Simulation summary

With HSE06, we obtain for Cr2Co (space group Fd-3m, No. 227) ((111) plane strained biaxially by -1%) a volume per atom of 10.9 Å³ per atom.